At the r²SCAN level, InAlP2 (P-4m2) with Te on 6.25% of the P sites (1.4×10²¹ cm⁻³) (ordered alloy, periodic array of neutral dopants, at the undoped r2SCAN lattice, site symmetry mm2) (remark: not checked against measurements) shows an average Te nearest-neighbor distance of 2.767 angstrom, a shortest nearest-neighbour bond length at the tellurium atom of 2.686 angstrom, a maximum nearest-neighbour distance of Te of 2.848 angstrom, a Te off-centering distance of 0.04 angstrom and an average first-nearest-neighbor (1NN) distance at the host site prior to substitution of 2.463 angstrom. At the RPBE + harmonic transition-state theory on rescaled rev-vdW-DF2 geometries and vibrations level, inward migration of fluorine at the Al/Co-terminated (110) surface of CoAl (the most weakly bound atom of an adsorbed layer of 10.3 F atoms/nm² (7 per cell), with the others left on the surface, from its most stable site on the surface to that 2.15 to 4.3 Å deep) (remark: not checked against measurements; magnetic, but relaxed without spin; metastable, as a structure with another adatom moved lies lower; the saddle leads to a state with another adatom moved) shows a log₁₀(k/s⁻¹) at 200 °C of -30.2, a log₁₀(k/s⁻¹) at 300 °C of -22.8 and a log₁₀(k/s⁻¹) at 400 °C of -17.5. At the harmonic transition-state theory on rev-vdW-DF2 level, the reaction Ru(CO)4* → Ru(CO)3* + CO* on Ru/Si-terminated CsCl-type RuSi(110) precovered with 16.5 Ru per nm² (0.97 nm² cell) (remark: this method missed its lab check on clean surfaces' barriers; the program warned about an electronic state; an adsorbed state may be short-lived; it may split as it lands; may be too fast, as any rise to the separated fragments isn't counted) shows a decadic logarithm of the forward rate coefficient in s⁻¹ at 200 °C of 12.5, a decadic logarithm of the forward rate coefficient in s⁻¹ at 300 °C of 12.5 and a decadic logarithm of the forward rate coefficient in s⁻¹ at 400 °C of 12.6. According to HSE06 ΔSCF on r2SCAN+rVV10 geometries, a C atom (bonded to 3 H and Pt; C-Pt 2.06 Å; one of 2 alike) of intact adsorbed Pt(MeCp)Me3 on clean (110) surface of GaAs (coverage 0.74 per nm²) (remark: not checked against measurements; partly dissociated, with a bond stretched by over 18%; a charge-transfer final state, so the main line may lie higher) has a core-level C 1s binding-energy shift (relative to C bonded to 3 H and Pt in gaseous Pt(MeCp)Me3) of -0.86 eV. According to r²SCAN, Pt migration by the vacancy mechanism in alpha-Ti (P63/mmc) (path: the lowest for long-range travel within one plane, on Ti's site, paired with a vacancy of Ti) (remark: a rival form or path lies close; the same calculation in PBEsol missed its lab check) has a minimum eigenvalue of ΔP_ij = P_ij(saddle) − ⟨P_ij(ground state)⟩, averaged over orientations, P being the elastic dipole tensor (positive for expansion) of -2.8 eV, an intermediate principal value of the saddle-point elastic dipole tensor relative to the orientation-averaged ground state (positive = expansive) of -2.1 eV and a largest principal value of the saddle-point elastic dipole tensor relative to the orientationally averaged ground-state dipole tensor (positive for lattice expansion) of 4.8 eV. According to r²SCAN, P at the Σ7 (0001) twist grain boundary in hcp Ru (0.75 solute atoms per nm²) (remark: this method missed its lab check) has an E_seg at the most stable site (reference: most stable site in bulk Ru, negative = bound) of -1.13 eV. At the RPBE on rescaled r2SCAN geometries level, an unsupported Ø 1.32 nm nanowire with [100] axial orientation, made of AlSc (#221) (24 atoms per repeat, as Al12Sc12) shows a DOS at E_F of 0.816 states/(eV atom). According to PBEsol on HSE06 geometries, scandium on the germanium site in rutile germania (charge 0, spin 1/2, about Cs symmetry, nucleus: Ge with 6 O at 1.81 to 1.95 Å, 1.95 Å from the atom with the most spin) (remark: the isotropic part lacks core polarization) has an isotropic ⁷³Ge hyperfine constant of 5.75 MHz and an anisotropic ⁷³Ge hyperfine coupling constant b (A∥ = a + 2b) of 0.10 MHz. According to PBE0-D3(BJ)/SMD//B3LYP-D4, Ge-Ge bond cleavage in GeH2(GeH3)-GeH3 (a cluster model of germanium) by OH⁻ in aqueous solution (2 further explicit waters, etchant at 1 mol/L, direct path with no adduct) (remark: this method missed its lab check) has a G_rel of the reactant complex (RC) at 25 °C, with the infinitely separated reactants set to zero of 27.4 kJ mol⁻¹, a G(intermediate) − G(separated reactants) at 25 °C (bond broken, new group on the center) of 73.8 kJ mol⁻¹, a Gibbs free energy of the second transition state (H transfer) relative to the separated reactants at 25 °C of 94.1 kJ mol⁻¹ and a ΔG(separated reactants → product complex) at 25 °C of 47.7 kJ mol⁻¹. At the HISS level, interstitial H near the interface of amorphous HfO2 on amorphous In2O3 (0.6 Å into the amorphous In2O3 from interface 1, bonded to 1 O at charge +1, bonded to 2 Hf + 1 In at charge -1) (remark: one site in one model; shallow levels aren't counted; its depth differs with its charge) shows a charge state stable throughout the band gap of amorphous In2O3 of 1 e. At the BEEF-vdW on rescaled rev-vdW-DF2 geometries level, atomic B on the Al-terminated γ-TiAl(110) surface (indices of the four-atom cell, 1.5 B atoms/nm², most stable site) (remark: the same calculation in rev-vdW-DF2 missed its lab check on pure metals) shows an E_ads(B) vs. BH3(g) − 3/2 H2(g) (exothermic if < 0) of -0.20 eV. At the BEEF-vdW + harmonic transition-state theory on rescaled rev-vdW-DF2 geometries and vibrations level, out-diffusion of O at the ε-TaN(10-11) surface terminated by N (the most weakly bound atom of an adsorbed layer of 4.8 O atoms/nm² (4 per cell), with the others left on the surface, from its most stable site 2.15 to 4.3 Å deep to that up to 2.15 Å deep) (remark: not checked against measurements; the saddle leads to a state with a displaced host atom) shows a log₁₀(k/s⁻¹) at 200 °C of -18.5, a log₁₀(k/s⁻¹) at 300 °C of -13.0 and a log₁₀(k/s⁻¹) at 400 °C of -9.1.